Simulation summary

DFT (PBEsol) predicts that low-temperature orthorhombic NaCN (Pmmn) has a calculated direct band gap of 5.198 eV.
HSE06+D3 predicts that a 2D form of GaSe2 (P-1, triclinic) (4-layer) has a calculated direct band gap of 1.408 eV and a direction-averaged hole mass mh (harmonic mean) of 1.889 m0.